Computed values

DFT (r2SCAN) run on amorphous SiO2/largely crystalline HfO2 with an oxide layer of 75% Mo and 25% Ti (remark: a learned potential made the glass; the threshold shift missed its lab check) finished: threshold shift = -0.393 V, energy per cation from its crystalline oxide = -0.016 eV